First-principles data

DFT (PBEsol) gives a neutral Ge interstitial in YMn2Ge2 (I4/mmm) (25-atom cell) an electronic density of states near the Fermi level (within about 0.4 eV) of 0.609 states/eV per atom, a spin polarisation near the Fermi level of -13.50 %, a total magnetization of the cell of 17.66 Bohr magnetons and a maximum local spin moment of 1.878 Bohr magnetons. HSE06 hybrid DFT predicts that a neutral aluminum-site vacancy in AlGaNAs (P222_1) (cell size N_atoms = 32) has an electronic density of states near the Fermi level (within about 0.4 eV) of 0.138 states/eV per atom.